Calculated properties

With PBE+D3(BJ), we obtain for WMo3S8 in Pmm2, orthorhombic a maximum first-shell Mo–neighbour separation r_max of 2.406 angstrom.
With PBE+D3(BJ), we obtain for WMoSe4 in P21/m, monoclinic ([100] axis strained uniaxially by +1.2%) a maximum first-shell Mo–neighbour separation r_max of 2.814 angstrom and a mean transverse strain ε_trans of -0.322 %.